DFT results

PBEsol run on La2AuZnSi2 in #187 finished: D(E) averaged from about 0.2 eV below to about 0.2 eV above E_F = 0.896 states/eV per atom, shear modulus (VRH average) = 45.19 GPa, modulus of elasticity (Hill average) = 115.9 GPa, second-order elastic constant C11 = 167.7 GPa, second-order elastic constant C12 = 63.25 GPa, second-order elastic constant C13 = 64.07 GPa
HSE12s run on iron difluoride, (001)-oriented film, approx. thickness 10 Å, Br instead of the outermost F finished: highest spin magnetic moment among all atomic sites = 3.663 μB
HSE06 run on Ti6Bi2N, (0001)-oriented film, around 14 Å in thickness, indices relative to the ordered structure's axes finished: D(E) averaged from about 0.2 eV below to about 0.2 eV above E_F = 0.768 states/eV per atom
HSE06 run on NaBaHgSb in #216, neutral point defect V_{Ba}, 32-site supercell, all Δμ = 0 relative to the elemental phases (remark: doubtful: it includes the strain energy of another functional's geometry) finished: energy of formation = 3.12 eV
vdW-DF run on Ca3SiO in #74, point defect P_{O}, 1-in-6 replacement (remark: doubtful: it includes the strain energy of another functional's geometry) finished: energy of substitution = 5.92 eV
LDA run on tricopper silicide(111) surface in #221, 8.3 Å thick finished: workfunction = 5.17 eV
PBEsol run on ordered Hf0.5ZrTi0.5MoO6 in #1 finished: ΔE_f = -2.86 eV per atom
HSE06 run on In3Bi3Se8 in #166, point defect Si_{Bi}, 1-in-6 replacement (remark: doubtful: it includes the strain energy of another functional's geometry) finished: energy of substitution = 0.85 eV
HSE03 run on HfTaSe in #129 finished: D(E) averaged from about 0.2 eV below to about 0.2 eV above E_F = 0.508 states/eV per atom
EAM (force field) run on Ta5Mo4Co in #123 finished: softest optical mode frequency at q = 0 (negative if unstable) = 51.23 cm-1
TM run on Pt2Sn3 in #194, point defect Pb_{Pt}, dopant: Pb, 6.25% finished: D(E) averaged from about 0.4 eV below to about 0.4 eV above E_F = 0.341 states/eV per atom
HSE06 run on Ba3Sr2Pt, (100)-oriented film, around 9 Å in thickness, indices relative to the ordered structure's axes finished: calculated band-gap energy = 0.00 eV
LDA run on SrCa8Mg4 in #12, point defect Hf_{Ca} (14-fold site), 1-in-16 replacement (remark: doubtful: it includes the strain energy of another functional's geometry) finished: energy of substitution = 2.10 eV
LDA run on CaPtAl in Pbcm finished: D(E) averaged from about 0.4 eV below to about 0.4 eV above E_F = 0.459 states/eV per atom
PBEsol run on MgAgInSeS2 in #8 (remark: doubtful) finished: hole effective mass (harmonic mean over directions) = 0.909 mₑ
LDA run on FeSb2O6(100) surface in #136, 4.7 Å thick (remark: doubtful) finished: workfunction = 6.18 eV
PET-OMat-S (machine-learned potential) run on MnFe2Al3 in #123 finished: shear modulus (VRH average) = 81.38 GPa, modulus of elasticity (Hill average) = 207.8 GPa, second-order elastic constant C11 = 224.3 GPa, second-order elastic constant C12 = 111.8 GPa, second-order elastic constant C13 = 133.9 GPa, second-order elastic constant C33 = 190.3 GPa
r2SCAN+rVV10 run on Mo2Re2S5Te3 in Pm, As substituting for S (site 4 of 5), 1 in 10 finished: lattice parameter a = 5.690 Å, b lattice parameter = 3.268 Å, lattice parameter c = 13.33 Å, mean dopant–neighbour distance over the 3 closest atoms = 2.547 Å, change in average atomic volume = 0.307 %
r2SCAN+rVV10 run on MoMnGaC in P63mc, B substituting for C, 1 in 8 (remark: doubtful: it includes the strain energy of another functional's geometry) finished: energy of substitution = -0.35 eV
HSE06 run on Ti3WSi8 in #21, neutral point defect V_{Ti} (site 1 of 2), 24-site supercell finished: D(E) averaged from about 0.4 eV below to about 0.4 eV above E_F = 0.235 states/eV per atom
HSE06 run on Fe5Al2(10-11) surface in #166, 10.2 Å thick (remark: doubtful) finished: workfunction = 3.91 eV
r2SCAN run on CuAlSeTe in #9, point defect Sb_{Te}, 1-in-8 replacement finished: energy of substitution = 1.39 eV
mBEEF run on TaNb3C5 in #8 (remark: doubtful: it includes the strain energy of another functional's geometry) finished: ΔE_f = -0.08 eV per atom
r2SCAN+D4 run on ytterbium dibromide(001) surface in #58, 10.6 Å thick (remark: 4f levels left out) finished: ionization potential = 6.76 eV
r2SCAN run on Rb2KRhF6 in Fm-3m, Tl substituting for K, 1 in 4 finished: energy of substitution = 2.65 eV
HSE06 run on ScVO3 in #62, neutral point defect v_{V}, 40-site supercell finished: calculated largest spacing between adjacent energy levels near the Fermi level = 1.638 eV, calculated ε(lowest unoccupied) − ε(highest occupied) = 1.638 eV, net spin magnetization integrated over the cell = 11 μB, highest spin magnetic moment among all atomic sites = 1.640 μB
r2SCAN run on FeIr3Zn2(010) surface in #65, 6.3 Å thick finished: magnetization M = 0.73 μ_B/atom
r2SCAN run on Fe3Pt4Ni2 in #12 finished: lattice parameter a = 8.288 Å, b lattice parameter = 3.829 Å, lattice parameter c = 7.958 Å, ρ_calc = 14.66 g/cm^3, average nearest-neighbor distance = 2.587 Å, angle β between the conventional lattice vectors a and c = 107.2 °
r2SCAN+SOC run on ordered Hf3In0.5Al0.5 in #123, neutral point defect Al_{Hf} (next to 4 Al and 8 Hf), 32-site supercell, all Δμ = 0 relative to the elemental phases (remark: doubtful: it includes the strain energy of another functional's geometry) finished: energy of formation = -0.30 eV
HSE03 run on Ti5Sn3 in #193, point defect Sc_{Ti} (15-fold site), 1-in-20 replacement finished: D(E) averaged from about 0.4 eV below to about 0.4 eV above E_F = 0.586 states/eV per atom
r2SCAN run on Ta2Nb4Al7 in #166 finished: ΔE_f = -0.36 eV per atom
r2SCAN+SOC run on Y3PdIn2Al3(10-10) surface in #189, 12.3 Å thick finished: D(E) averaged from about 0.2 eV below to about 0.2 eV above E_F = 0.572 states/eV per atom